{"formula": "K2TeI4", "sg": "I4/mmm", "case": "point defect Se_I, 1 out of 16", "xc": "LDA", "total magnetic moment per cell [Bohr magnetons]": 1, "largest local magnetic moment (spin contribution) [Bohr magnetons]": 0.199}
{"formula": "Hf2Ta3Mo3C8", "sg": "P1", "case": "point defect Mo_Ta[0] (site 2 of 3), 32-site supercell", "xc": "r²SCAN+D3(BJ)-ATM", "remark": "doubtful: the cells may differ in a second way, such as a distortion that only some of them made, so their differences needn't come from the stated change", "electronic density of states near the Fermi level (within about 0.4 eV) [states/eV per atom]": 0.285}